Computed values

Q: What does DFT-HSE06 give for Al on the Si site (Al_Si) in BaSi2TeO8 (space group C2/m, #12) (1 of 6 replaced)?
A: The calculated width of the largest electronic gap close to EF is 2.574 eV, the calculated HOMO-LUMO gap is 2.574 eV, the net spin magnetisation per cell is 1 μB and the largest atomic spin magnetic moment is 0.783 μB.

Q: What does DFT-HSE06 give for the (101) surface of TaRu3Ge2 (space group P4/mmm) (11.4 Å film)?
A: The calculated Eg is 0.00 eV.

Task: estimate the r2SCAN+SOC result for a neutral C vacancy (site 6 of 8) in TaSiC2 (space group R3m) (48-atom cell).
Answer: density of states N(E) averaged over approximately EF ± 0.4 eV 0.254 states/eV per atom

Task: estimate the DFT-r2SCAN result for PdPtNi3GeSi3 (space group Pm, #6).
Answer: reflectance R at λ = 589 nm 58.56 %, refractive index n (λ = 589 nm) 3.031, extinction coefficient at 589 nm 3.607, refractive index n (λ = 193 nm) 1.780 and extinction coefficient at 193 nm 2.233

Task: estimate the r2SCAN+SOC result for a neutral vacant H site (Va_H) in a sheet of LuHCl (24-atom cell, μi = μi(pure element)).
Answer: energy of formation 0.82 eV

Q: What does DFT-HSE06 give for the AgCu3In(001) surface (space group P-1, #2) (film 18.2 angstroms in thickness)?
A: The E_vac − EF is 4.32 eV.

Task: estimate the DFT-HSE06 result for a neutral Zr-on-Al antisite (Zr_Al) in Zr3PdCu2Al3 (space group P31m, #157) (27 atoms per supercell).
Answer: density of states N(E) averaged over approximately EF ± 0.4 eV 0.402 states/eV per atom

Task: estimate the DFT (LDA) result for TaCoNi2 (space group I-4m2).
Answer: density of states N(E) averaged over approximately EF ± 0.2 eV 0.940 states/eV per atom and average Fermi velocity 2.122 10⁵ m/s

Task: estimate the PET-OMat-S (machine-learned potential) result for the (100) surface of LaPtGa2Al (space group Imm2) (4.3 Å film).
Answer: surface energy γ 1.11 J/m^2

Q: What does DFT-HSE06 give for a slab model of the (11-20) surface of TaNi2P2 (thickness ≈ 15 Å, indices referred to the ordered cell)?
A: The calculated Eg is 0.00 eV.

Q: What does HSE03 give for Pt on the Pd site (Pt_Pd) (13-fold site) in Pd3B (space group Pnma, #62) (1 of 24 replaced)?
A: The density of states N(E) averaged over approximately EF ± 0.4 eV is 0.292 states/eV per atom.

Q: What does OFR2 give for a neutral vacant Nb site (Va_Nb) (site 5 of 6) in Nb3Se5 (space group P1, #1) (Nb-rich limit, 48-atom supercell) (remark: doubtful: it includes the strain energy of another functional's geometry)?
A: The energy of formation is 3.74 eV.

Task: estimate the DFT-r2SCAN result for a neutral vacant Cl site (Va_Cl) in CsClF2 (space group Pnnm, #58) (32 atoms per supercell).
Answer: net spin magnetisation per cell 1 μB and largest atomic spin magnetic moment 0.322 μB

Task: estimate the r2SCAN+D3(BJ) result for a sheet of 4H-PbI2 (space group P63mc) (4 layers).
Answer: energy of cleavage 0.17 J/m^2

Q: What does vdW-DF give for the (101) surface of Au5Zn4Ge (space group P4/mmm) (6.3 Å film) (remark: doubtful: it includes the strain energy of another functional's geometry)?
A: The surface energy γ is 0.95 J/m^2.

Task: estimate the DFT-HSE06 result for the BeP2(001) surface (space group P21/c, #14) (film 6.9 angstroms in thickness).
Answer: surface energy γ 1.13 J/m^2